With harmonic transition-state theory on RPBE//rev-vdW-DF2, we obtain for N(CH3)2 detachment on Al/Ru-terminated RuAl(110) (Al(N(CH3)2)(acac) → Al(acac) + N(CH3)2, all species adsorbed) (acac: acetylacetonate) a lg(k_fwd/s⁻¹) at 200 °C of 1.1, a lg(k_fwd/s⁻¹) at 300 °C of 3.0, a lg(k_fwd/s⁻¹) at 400 °C of 4.4 and a lg(k_rev/s⁻¹) at 300 °C, site-normalised, unit coverages of 6.0.
With harmonic transition-state theory on optB88-vdW//rev-vdW-DF2, we obtain for the reaction Rh(C2H4)2(acac)* → Rh(CH3C(O)CHC(CH2)O)(C2H4)2* + H* on Rh(211) precovered with 11.2 B per nm² (1.78 nm² cell, acac: acetylacetonate) (remark: the same calculation in rev-vdW-DF2 missed its lab check on clean surfaces' barriers; may be too fast, as any rise to the separated fragments isn't counted) a lg(k_fwd/s⁻¹) at 200 °C of 6.0, a lg(k_fwd/s⁻¹) at 300 °C of 7.2, a lg(k_fwd/s⁻¹) at 400 °C of 8.1 and a log10 of the reaction probability per incident gas molecule at 300 °C of 0.0.
With harmonic transition-state theory on RPBE//rev-vdW-DF2, we obtain for the dissociation of adsorbed SiH3CH3 into adsorbed SiH2CH3 and H on Ni/Si-terminated NiSi(111) with 6.9 preadsorbed Cl atoms per nm² (simulation cell of 1.16 nm² in the surface plane) (remark: the saddle has no imaginary mode on a rigid slab; the surface itself rearranges; the reactant is unbound in this method, so this means little) a lg(k_fwd/s⁻¹) at 200 °C of 7.8, a lg(k_fwd/s⁻¹) at 300 °C of 8.5 and a lg(k_fwd/s⁻¹) at 400 °C of 9.0.
With harmonic transition-state theory on optB88-vdW//rev-vdW-DF2, we obtain for the reaction Si2Cl6* → SiCl2SiCl3* + Cl* on Si-terminated tetragonal MoSi2(112) precovered with 4.8 I per nm² (1.24 nm² cell) (remark: the same calculation in rev-vdW-DF2 missed its lab check on clean surfaces' barriers; the barrier may be too high, as the path starts above the reactants' lowest state; the surface itself rearranges; the layer rearranges into a higher form than its reference, and a lower one may exist; may be too fast, as any rise to the separated fragments isn't counted) a lg(k_fwd/s⁻¹) at 200 °C of -8.8, a lg(k_fwd/s⁻¹) at 300 °C of -5.2, a lg(k_fwd/s⁻¹) at 400 °C of -2.7 and a log10 of the probability of reaction per impinging gas molecule at 300 °C, provided the layer does not block it of -17.6.
Calculations on the reaction Ir(C2H4)2(Cp)* → Ir(C2H4)(Cp)* + C2H4* on Ir(211) with harmonic transition-state theory on rev-vdW-DF2 (remark: this method missed its lab check on barriers; an adsorbate's ring lies on the surface, and has nearly left its metal; it probably has a faster way to split; only an estimate, as no saddle converged; further bonds break past the saddle) yield a lg(k_fwd/s⁻¹) at 200 °C of 9.5, a lg(k_fwd/s⁻¹) at 300 °C of 10.1, a lg(k_fwd/s⁻¹) at 400 °C of 10.5 and a lg(k_rev/s⁻¹) at 300 °C, site-normalised, unit coverages of 6.3.
With harmonic transition-state theory on r²SCAN+rVV10//rev-vdW-DF2, we obtain for the reaction Cu(P(CH3)3)(Cp)* → Cu(P(CH3)3)* + (Cp)* on Al-terminated θ-CuAl2(001) precovered with 6.6 CH3 per nm² (simulation cell of 1.83 nm² in the surface plane) (remark: the same calculation in rev-vdW-DF2 missed its lab check on clean surfaces' barriers; the surface itself rearranges; the saddle has no imaginary mode on a rigid slab; the layer rearranges into a higher form than its reference, and a lower one may exist; may be too fast, as any rise to the separated fragments isn't counted) a lg(k_fwd/s⁻¹) at 200 °C of 9.4, a lg(k_fwd/s⁻¹) at 300 °C of 9.6 and a lg(k_fwd/s⁻¹) at 400 °C of 9.7.
Calculations on the reaction Ru(Me-amd)2(CO)2* → Ru(Me-amd)2(CO)* + CO* on Ru(10-15) precovered with 5.9 Al per nm² (1.69 nm² cell, Me-amd: N,N'-dimethylacetamidinate) with harmonic transition-state theory on optB88-vdW//rev-vdW-DF2 (remark: the same calculation in rev-vdW-DF2 missed its lab check on clean surfaces' barriers; only an estimate, as no saddle converged; may be too fast, as any rise to the separated fragments isn't counted; further bonds break past the saddle) yield a lg(k_fwd/s⁻¹) at 200 °C of 9.5, a lg(k_fwd/s⁻¹) at 300 °C of 10.2, a lg(k_fwd/s⁻¹) at 400 °C of 10.7 and a log10 of the reaction probability per incident gas molecule at 300 °C of 0.0.
With harmonic transition-state theory on r²SCAN+rVV10//rev-vdW-DF2, we obtain for the surface reaction C5H5* → cyclo[CCHCHCHCH]* + H* on Ni2Al3(10-11) (Al termination) (remark: the same calculation in rev-vdW-DF2 missed its lab check on barriers; a much lower path may exist) a lg(k_fwd/s⁻¹) at 200 °C of -1.6, a lg(k_fwd/s⁻¹) at 300 °C of 1.0, a lg(k_fwd/s⁻¹) at 400 °C of 2.9 and a lg(k_rev/s⁻¹) at 300 °C, site-normalised, unit coverages of -0.6.